PBE predicts that intermetallic PtNi$_{3}$Al$_{4}$ in R3 (remark: doubtful) has an electronic density of states near the Fermi level (within about 0.2 eV) of 0.259 states/eV per atom.